DFT results

hexagonal ZrSiC2 in P63mc / MACE-MPA-0 (machine-learned potential) / V/N 13.3 Å^3/atom
rhombohedral ordered CdS0.5Se0.5 in R-3m / PET-MAD-S 1.6 (machine-learned potential) / V/N 21.5 Å^3/atom